Cd3 Cl2 Te2 in I2$_1$3, cubic / HSE06 / theoretical band gap: 2.56 eV
Li2 Nd1 Tl1 in Fm$\bar{3}$m, cubic / r2SCAN (remark: 4f levels left out) / theoretical band gap: 0.00 eV